First-principles data

revPBE run on Ba2ZnTeO6 (space group Fm-3m) finished: average volume per atom = 14.3 Å^3/atom